Computed values

LuZr2As3 (space group P63/mmc, No. 194) was studied in r²SCAN, where its volume equals 21.2 Å³/atom.
Li3AlO2 (space group P-3m1, No. 164) was studied in r²SCAN, where its volume equals 11.5 Å³/atom.
Sr3LaAl8 (space group Pmm2, No. 25) was studied in r²SCAN, where its volume equals 24.9 Å³/atom.
Y2MgSiO6 (space group P21/c, No. 14) was studied in r²SCAN0, where its volume equals 10.2 Å³/atom.